Simulation summary

K$_{4}$Ag$_{3}$AuZr$_{2}$S$_{8}$ in C2, no. 5, +1.6% uniaxial strain along [001], other dimensions held
functional: DFT-PBEsol
mean nearest-neighbor separation: 2.665 angstrom
shortest S nearest-neighbour distance: 2.418 angstrom
largest S–ligand distance in the first coordination shell: 2.556 angstrom

Mg$_{6}$SnO$_{8}$ in Fm$\bar{3}$m, no. 225, -0.75% biaxial strain in the (001) plane
functional: hybrid DFT (HSE06)
average volume per atom: 10 Å^3/atom

Y6Cu4AgAu in I4/mmm
functional: hybrid DFT (HSE06)
density of electronic states g(E) within roughly 0.4 eV on either side of the Fermi level: 0.529 states/eV per atom

Cd$_{2}$SnSSe$_{2}$ in P$\bar{3}$m1, no. 164
functional: DFT-PBEsol
calculated bandgap energy: 0.0 eV